Calculated properties

DFT (PBE) run on SnGeBi2Te5 [P1, #1], 44% unlike-species pairs, P1 ordering finished: energy relative to the Cm order = 1.397 meV/atom